With r2SCAN+rVV10, we obtain for a ScHfNi(0 0 1) slab (Pnma, orthorhombic) (7.6 Å thick) a DOS near EF (about ±0.2 eV) of 0.919 states/eV per atom.

With LDA, we obtain for Al5P2As2Sb (R3m, rhombohedral) (remark: doubtful: it includes the strain energy of another functional's geometry) a formation energy per atom of -0.45 eV per atom.

Calculations on HfZrMo2Si2 (Pmn21, orthorhombic) with PBEsol yield a formation energy per atom of -0.76 eV per atom.

Calculations on ZrCo5 (F-43m, cubic) with r2SCAN yield a DOS near EF (about ±0.4 eV) of 1.037 states/eV per atom, a spin polarization near the Fermi level of -62.39 % and a largest atomic spin magnetic moment of 1.896 μB.

Calculations on Ba4Zn2AgAl (Pmm2, orthorhombic) with r2SCAN yield a DOS near EF (about ±0.4 eV) of 0.844 states/eV per atom.

With PET-OMat-S (machine-learned potential), we obtain for Nb4Mo2SiGe3 (Amm2, orthorhombic) a formation energy per atom of -0.35 eV per atom.

Calculations on neutral Al on the Au site (8-fold site) in Ca2Au3Zn4Al (P-4m2, tetragonal) (30-site supercell) with r2SCAN yield a DOS near EF (about ±0.4 eV) of 0.399 states/eV per atom.

With PET-OMat-S+D3(BJ) (machine-learned potential), we obtain for Hf substituting for Nb in palmierite-type Ba3Nb2O8 (R-3m, rhombohedral) (1 in every 4 substituted) a ΔE_sub of 0.63 eV.

Calculations on Mn4VFeGe2N2 (I422, tetragonal) with PET-OMat-S (machine-learned potential) yield a G_VRH of 65.88 GPa, a Young's modulus (Voigt–Reuss–Hill average) of 162.5 GPa, a maximum phonon frequency at Γ (simulation cell) of 595.3 1/cm, an E_mix (ref. Mn2FeGeN and Mn2VGeN, both I4/mcm) of 6.680 meV atom⁻¹, a VRH Poisson's ratio of 0.234 and a longitudinal sound velocity vl (polycrystalline) of 5.041 km/s.

Calculations on Mo4SSe4Te3 (Cm) with r2SCAN+rVV10 yield a calculated maximum gap around the Fermi energy of 0.566 eV and a calculated occupied-unoccupied gap of 0.566 eV.

With r2SCAN, we obtain for Ge substituting for Si in Ta5AlSi2 (I4/mcm, tetragonal) (Ge doping level: 6.25%) a unit-cell edge length a of 6.602 Å, a lattice parameter c of 11.91 Å, an average of the 9 shortest interatomic distances from the doping site of 2.623 Å and a change in average atomic volume of 0.188 %.

Calculations on a neutral Mo vacancy in V2Mo2Al3 (R-3m) (28-atom cell) with r2SCAN yield a maximum host-atom displacement of 0.097 Å.

With r2SCAN, we obtain for FeCoNi3Pt3 (C2/m, monoclinic) a DOS near EF (about ±0.4 eV) of 0.740 states/eV per atom, a spin polarization near the Fermi level of -64.33 %, a G_VRH of 104.6 GPa, a Young's modulus (Voigt–Reuss–Hill average) of 271.4 GPa, a largest atomic spin magnetic moment of 3.419 μB and a VRH Poisson's ratio of 0.297.

With r2SCAN, we obtain for Nb2CP (P63/mmc) a DOS near EF (about ±0.4 eV) of 0.331 states/eV per atom.

With r2SCAN+rVV10, we obtain for Sb substituting for Ti in beta-aluminum titanate (Cmcm, orthorhombic) (1 in every 6 substituted) a calculated maximum gap around the Fermi energy of 3.152 eV and a calculated occupied-unoccupied gap of 0.304 eV.

With rVV10, we obtain for a sheet of ScSbSe3 (R3m) (1 layer) a calculated minimum direct band gap of 1.389 eV.

Calculations on the (0 1 0) surface of BaMgF4 (barium magnesium fluoride) (Cmcm, orthorhombic) (21.6 Å thick) with HSE06 yield an E_vac − E_CBM of 0.98 eV.

Calculations on VAu (P21/m, monoclinic) with HSE06 yield a calculated bandgap of 0.00 eV.

Calculations on a Ba2Cu4Zn5(1 0 0) slab (C2/m, monoclinic) (15.3 Å thick) with optPBE-vdW yield a workfunction of 2.71 eV.

Calculations on HfTiBr5I (Cm, monoclinic) with r2SCAN+D3(BJ) (remark: doubtful: the cell and its end members may not have kept one structure) yield an E_mix (ref. Ti2Br5I and Hf2Br5I, both Amm2) of -44.87 meV atom⁻¹.

Calculations on the (101) surface of Fe4Pt5Ni (P4/mmm) (10.6 Å film) with HSE06 (remark: doubtful: the cells may be in different spin or electronic states, so their differences needn't come from the stated change) yield a magnetic moment of 1.64 μ_B/atom.

Calculations on NiPd7Cu2 (Amm2, orthorhombic) with r2SCAN (remark: doubtful: a reported test of magnetic order or of stability may not show what is said of it) yield a maximum phonon frequency at Γ (simulation cell) of 232.3 1/cm.

Calculations on a neutral vacant Te site (site 2 of 2) in Al2Te2ClI (Cm, monoclinic) (36-atom cell, chemical potentials of the pure elements) with LDA (remark: doubtful: it includes the strain energy of another functional's geometry) yield a ΔEf of 2.49 eV.

Calculations on Cd substituting for Ga in Zn2Ga (I4/mmm) (1 in 9) with HISS yield a DOS near EF (about ±0.4 eV) of 0.195 states/eV per atom.